compound	system	theory	result
TS(MoBr4 + SiH2Cl2 → Mo(SiHCl2)Br3 + HBr, gas-phase silylation)	via the spin-triplet route	ωB97X-V	length of the breaking Mo–Br bond 2.68 Å; MBO(Mo–Br) for the breaking bond 0.70; length of the breaking H–Si bond 1.92 Å; MBO(H–Si) for the breaking bond 0.20; length of the forming Mo–Si bond 2.67 Å; Mayer bond order (MBO) of the Mo–Si bond being formed 0.71
MoH(O)2Br + AlH3 → MoH2(O)2 + AlH2Br ligand-exchange transition state in the gas phase	step 2 of 2 on the singlet surface	ωB97X-D3(BJ)	d(Mo–Br) for the bond broken by the reaction 2.51 Å; Mayer bond order of the reaction's scissile Mo–Br bond 0.98; d(Al–H) for the bond broken by the reaction 4.17 Å; Mayer bond order of the reaction's scissile Al–H bond 0.00; distance between the Mo and H atoms that become bonded in the reaction 1.66 Å; bond order (Mayer) of the Mo–H bond formed on going from reactants to products 0.94
the transition state of the gas-phase protolysis MoBr4 + CH3CH(CH3)OH → Mo(CH3CH(CH3)O)Br3 + HBr	triplet path	ωB97X-D3(BJ)	length of the breaking Mo–Br bond 2.75 Å; MBO(Mo–Br) for the breaking bond 0.52; length of the breaking H–O bond 1.41 Å; MBO(H–O) for the breaking bond 0.20; length of the forming Mo–O bond 1.91 Å; Mayer bond order (MBO) of the Mo–O bond being formed 0.80